Simulation summary

Task: estimate the r2SCAN + Landauer transport result for Mo at the [1-10]-tilt Σ11 (113) symmetric grain boundary in fcc Cu (sitting substitutionally on Cu positions, solute excess counted as 1.18 solute atoms per nm²) (remark: this method missed its lab check on pure metals' clean boundaries; what a magnetic solute adds depends strongly on the functional; the functionals differ on the solute's moment; may not be converged).
Answer: solute contribution to the specific grain boundary resistance 0.316 fΩ m², resistance-area product 0.381 fΩ m², R̄ 30.2 % and Landauer conductance per unit area 0.7924 ×10¹⁵ S/m²